DFT results

Ge<sub>2</sub>SnTiO<sub>6</sub> in Amm2, #38
functional: SevenNet-l3i5 (machine-learned potential)
ΔE<sub>f</sub>: -1.69 eV per atom

Ta3C2 in P63/mmc
functional: SCAN
remark: doubtful: it includes the strain energy of another functional's geometry
ΔE<sub>f</sub>: -0.37 eV per atom

Pd3Y2AlI2 in I-4m2
functional: PBE+D3(BJ)
ΔE<sub>f</sub>: -0.92 eV per atom

HfZrSiO6 in P3m1
functional: PBE
ΔE<sub>f</sub>: -2.77 eV per atom

Ru3Pd2Ge2Si3 in Cmmm
functional: PBEsol
ΔE<sub>f</sub>: -0.39 eV per atom

PdCo<sub>3</sub> in R-3m, #166
functional: PBE
ΔE<sub>f</sub>: 0.09 eV per atom

Ba<sub>2</sub>ZrPbO<sub>6</sub> in I4/m, #87
functional: r2SCAN
remark: doubtful: it includes the strain energy of another functional's geometry
ΔE<sub>f</sub>: -2.77 eV per atom

rutile TaO2 in P42/mnm
functional: PBEsol
remark: doubtful: it includes the strain energy of another functional's geometry
ΔE<sub>f</sub>: -2.63 eV per atom